Formula & System & Method & Aluminum-27 nuclear quadrupole coupling eQV_zz/h [MHz] & Integrated spin magnetization in the atom's Voronoi volume [electrons] \\
\hline
corundum (aluminum(III) oxide) & Ge$_{\mathrm{Al}}$–V$_{\mathrm{O}}$, charge -2, spin 1/2, about C1 symmetry, nucleus: Al with 5 O at 1.78 to 2.19 Å, 2.36 Å from the atom with the most spin & DD-PBE0 on HSE06 geometries & -13.4 & 0.052 \\